Formula, Space group, Method, Shortest Ho–Pt bond length [Å]
Ho2Pt, "Pnma, orthorhombic", r²SCAN, 2.79